Calculated properties

- K8Sb2Po (Immm): r2SCAN+rVV10 formation energy relative to the convex hull 0.0 meV atom⁻¹, energy of cohesion 2.10 eV atom⁻¹, mass per unit volume 2.90 g/cc, formation energy per atom including spin-orbit coupling -0.675 eV atom⁻¹
- LaGdHf2O7 (No. 74): DFT (r2SCAN) formation energy relative to the convex hull 1 meV atom⁻¹, energy of cohesion 7.51 eV atom⁻¹, mass per unit volume 8.40 g/cc, formation energy per atom including spin-orbit coupling -3.819 eV atom⁻¹